r2SCAN gives Ag2 Au2 Zn7 (Imm2) a nearest-neighbour Au–Zn distance of 2.56 angstrom, a first-neighbor distance r(Zn–Zn) of 2.61 angstrom and a nearest-neighbour Ag–Zn distance of 2.67 angstrom. r2SCAN gives Sr2CmNbO6 (P21/c) an average atomic basin volume of strontium from Bader analysis of 16.7 Å³, a mean Bader volume per curium atom of 16.9 Å³, an average atomic basin volume of niobium from Bader analysis of 8.9 Å³ and an average atomic basin volume of oxygen from Bader analysis of 14.5 Å³. r2SCAN+U predicts that Ni1 O4 Ta1 (P2/c) has a 3d orbital population per Ni atom (occupied states) of 8.0, a band center ε_3d − E_VBM of occupied Ni states of -3.43 eV, a 5d orbital population per Ta atom (occupied states) of 2.3, a band center ε_5d − E_VBM of occupied Ta states of -4.12 eV, a 2p orbital population per O atom (occupied states) of 4.9 and a band center ε_2p − E_VBM of occupied O states of -3.02 eV. r2SCAN gives Zr4W2Ga3C3 (C2/c) a Drude plasma frequency of 2.52 eV, a square root of the mean-square Fermi velocity of 3.55 ×10⁵ m/s, a resistivity–mean free path product (ρλ) of 29.5 ×10⁻¹⁶ Ω m², a ħω_p,min of 1.80 eV, a largest principal plasma frequency of 3.02 eV and a resistivity–mean free path product along the best axis of 21.4 ×10⁻¹⁶ Ω m².